Simulation summary

- thermal ALD of NiSi on Ni/Si-terminated NiSi(010) (axes b < a < c) from Ni(Me-amd)2, then SiH4, then H2, doses: 10 Pa for 2 s then 100 Pa for 10 s then 100 Pa for 10 s, with 5 s purges, Me-amd: N,N'-dimethylacetamidinate: a mean-field microkinetic model on RPBE//rev-vdW-DF2 (worse than guessing on published processes) (remark: this model missed its lab check; may include a sideways shift of the top layer, which this method favours; growth from the precursor alone may be false; the precursor already loosens a ligand as it lands; the model has no sink for the precursor's carbon, so any that stays limits growth; saturation is unsure, as dense layers rebuild the surface; self-limited growth, off the film's composition, with solid Si3N4 favoured) net growth per cycle (GPC) of Ni at 100 °C 1.3 atoms/nm², net growth per cycle (GPC) of Si at 100 °C 0.85 atoms/nm²